Calculated properties

crystal  case  theory  remark  result
thermal ALD of Ti5Si3 on Si/Ti-terminated Ti5Si3(0001) from TiCpCl3, then Si2H6  doses: 10 Pa for 2 s then 100 Pa for 10 s, with 5 s purges  a mean-field microkinetic model on optB88-vdW//rev-vdW-DF2 (worse than guessing on published processes)  this model missed its lab check; the model has no sink for the precursor's carbon, so any that stays limits growth; no growth of Ti5Si3, with solid SiC favoured; that may be false, as this functional puts deposition too far uphill  net GPC (Si, 300 °C) 0.00 atoms/nm²; net GPC (Ti, 300 °C) 0.00 atoms/nm²; net GPC (Si, 400 °C) 0.00 atoms/nm²; net GPC (Ti, 400 °C) 0.00 atoms/nm²
thermal ALD TiSi₂ film on a C54-TiSi₂(131) substrate (cell axes ordered a < b < c) with mixed Si/Ti termination, dosed with Ti[N(CH₃)₂]4, then SiH₂Cl₂  doses: 10 Pa for 2 s then 100 Pa for 10 s, with 5 s purges  a mean-field microkinetic model on r²SCAN+rVV10//rev-vdW-DF2 (worse than guessing on published processes)  this model missed its lab check; the model has no sink for the precursor's carbon, so any that stays limits growth; saturation is unsure, as dense layers rebuild the surface; no growth of TiSi2, with solid C favoured; that may be false, as this functional puts deposition too far uphill; not yet steady  net GPC (Si, 300 °C) 0.024 atoms/nm²; net GPC (Ti, 300 °C) 0.012 atoms/nm²
thermal ALD of ZrSi2 on Si-terminated ZrSi2(021) (axes c < a < b) from Zr(N(CH3)2)4, then Si2Cl6, then H2  doses: 10 Pa for 2 s then 100 Pa for 10 s then 100 Pa for 10 s, with 5 s purges  a mean-field microkinetic model on rev-vdW-DF2 (worse than guessing on published processes)  this model missed its lab check; growth from the precursor alone may be false; the model has no sink for the precursor's carbon, so any that stays limits growth; self-limited growth, off the film's composition, with solid ZrN favoured; the precursor alone deposits more if its residues can form a compound; not yet steady; growth that counts as self-limited may still rise with the dose  net GPC (Si, 300 °C) 0.00 atoms/nm²; net GPC (Zr, 300 °C) 1.6 atoms/nm²